First-principles data

Formula & Symmetry & System & Functional & Computed band gap Eg [eV] \\
\hline
Hf2Zr2FeNiAs2 & Pm & - & HSE06 hybrid DFT & 0.00 \\
Pb2SSc6 & P-3m1 & - & SCAN & 0.00 \\
Al6Cu3Mn (11-20) surface & P3m1 & 8.2 Å slab & HSE06 hybrid DFT & 0.00 \\
AgAl3Ti2 & Cmmm & - & HSE06 hybrid DFT & 0.00 \\